Calculated properties

According to r²SCAN+rVV10, MgO:Be (rock salt, 2 Be_Mg in 16 f.u.) (-2% biaxially strained (001) film, modeled by one quasi-random P1 supercell) (remark: not checked against measurements) has a mean bond length of Be of 1.640 Å, a shortest bond of Be of 1.601 Å, an effective coordination number of Be of 3, a largest displacement of Be from its ideal site of 0.71 Å, a mean bond length of Mg of 2.064 Å and a shortest bond of Mg of 1.967 Å.
According to r²SCAN+rVV10, the 180° domain wall on (10-10) in wurtzite BeO (the zigzag inversion boundary IDB*, at +2% biaxial strain across the polar axis) has a mean bond length of Be (inside a domain) of 1.661 Å, a mean bond length of Be (at the wall) of 1.655 Å and a mean bond length of Be (at the moving wall's transition state) of 1.648 Å.